{"formula": "amorphous InGaZnO4 of low density (5.53 g/cm³)", "case": "O atom (bonded to 2 In, 1 Ga and 1 Zn; 2.84 Å from the defect) at an O vacancy holding two H (charge +2; as one H on metal and a hydroxyl; the missing O was bonded to 1 In, 1 Ga and 1 Zn; nearest metals Zn at 1.9 Å, In at 2.1 Å, Ga at 2.7 Å, Zn at 3.4 Å and Zn at 3.4 Å)", "xc": "HSE06 on r²SCAN geometries", "remark": "such values missed their lab check; a learned potential made the glass; the sign means little, as η is near 1", "quadrupole coupling C_Q of ¹⁷O [MHz]": 2.88}